Ta2BaSe5S in Cm by PBEsol -> hole mass (harmonic mean over directions) 0.314 m_e
At2Br in C2 by r2SCAN+D3(BJ) (remark: doubtful) -> hole mass (harmonic mean over directions) 1.415 m_e
BSe (boron monoselenide) in Fmm2 by rVV10 -> hole mass (harmonic mean over directions) 0.623 m_e
Li4Ge2S5O in Cm by PBEsol -> hole mass (harmonic mean over directions) 0.885 m_e, energy of mixing from Li2GeO3 and Li2GeS3 in the Imm2 structure 77.13 meV/atom
LaH2I in P-3m1, sheet, 2 layers by LDA (VWN) -> hole mass (harmonic mean over directions) 1.132 m_e
Cu2O3 (copper(III) oxide) in Fdd2 by r2SCAN+D3(BJ) (remark: doubtful: it relaxed to a cell whose proportions differ from the given one's by over 8%) -> hole mass (harmonic mean over directions) 6.607 m_e
In2S3 (indium sulfide) in Pbam by r2SCAN+D3(BJ) -> hole mass (harmonic mean over directions) 0.807 m_e
Ca2RaAs2 in P-3m1 by r2SCAN+SOC -> hole mass (harmonic mean over directions) 0.961 m_e
ordered Al1.5Ga0.5Ge2O7 in P1 by PBEsol -> hole mass (harmonic mean over directions) 4.589 m_e, energy of mixing from Al2Ge2O7 and Ga2Ge2O7 in the C2/c structure 1.181 meV/atom
ordered InTe0.75S0.25 in Fmm2 by r2SCAN (remark: doubtful: the gap is so narrow that the bands may be inverted) -> hole mass (harmonic mean over directions) 0.295 m_e
YHBrI in P-3m1, free-standing 2D crystal, 3 layers by r2SCAN+D3(BJ) -> hole mass (harmonic mean over directions) 0.999 m_e
ordered Ba0.25Ca0.75Se in P4/mmm by rev-vdW-DF2 -> hole mass (harmonic mean over directions) 0.373 m_e
GaAl4NP4 in Imm2 by r2SCAN -> hole mass (harmonic mean over directions) 0.447 m_e, energy of mixing from Ga5NP4 and Al5NP4 in the Imm2 structure 24.25 meV/atom
AgHS in Aem2, sheet, 2 layers by rev-vdW-DF2 -> hole mass (harmonic mean over directions) 0.404 m_e
Li2SiSe3 in Cmc21 by TASK -> hole mass (harmonic mean over directions) 1.144 m_e
ordered BiAsSe2Te0.5S0.5 in P2/m by rev-vdW-DF2 (remark: doubtful: the gap is so narrow that the bands may be inverted) -> hole mass (harmonic mean over directions) 0.240 m_e
Sb2Te5 in C2/m by r2SCAN+D3(BJ) -> hole mass (harmonic mean over directions) 0.253 m_e, shear modulus (Hill average) 7.50 GPa, Young's modulus (Hill average) 18.14 GPa, Poisson's ratio (Hill average) 0.210
SnGeO3 in P21/c by rVV10 -> hole mass (harmonic mean over directions) 1.462 m_e, shear modulus (Hill average) 10.05 GPa, Young's modulus (Hill average) 26.15 GPa, Poisson's ratio (Hill average) 0.301
CuLi2Na2FrP2 in C2/m by PBEsol -> hole mass (harmonic mean over directions) 0.531 m_e
SrCaCr2O8 in I-4m2 by r2SCAN+rVV10 -> hole mass (harmonic mean over directions) 4.785 m_e
AlNbO4 in P2/c by LDA (remark: doubtful) -> hole mass (harmonic mean over directions) 2.047 m_e
Se3S in P1 by HSE06+D3(BJ) -> hole mass (harmonic mean over directions) 0.781 m_e
LiSn2Cl5 in P1 by r2SCAN (remark: doubtful) -> hole mass (harmonic mean over directions) 1.064 m_e
MgCa2AsSb in Cmc21 by PBEsol -> hole mass (harmonic mean over directions) 0.464 m_e